* Sr$_{2}$BiAlTe$_{5}$ in Cmc2$_{1}$: r2SCAN+rVV10 and r2SCAN (remark: signs depend on the cell's orientation) piezoelectric stress coefficient (e15) 0.30 C/m², piezoelectric stress coefficient (e24) 0.02 C/m², piezoelectric stress coefficient (e31) 0.19 C/m², piezoelectric stress coefficient (e32) 0.50 C/m², piezoelectric stress coefficient (e33) -0.07 C/m²
* CaSc$_{2}$MoO$_{6}$ in P1: r2SCAN+U and HSE06 (remark: signs depend on the cell's orientation) piezoelectric stress coefficient (e21) -0.20 C/m², piezoelectric stress coefficient (e22) -0.23 C/m², piezoelectric stress coefficient (e23) -0.12 C/m², piezoelectric stress coefficient (e24) -0.32 C/m², piezoelectric stress coefficient (e25) -0.08 C/m², piezoelectric stress coefficient (e26) -0.37 C/m²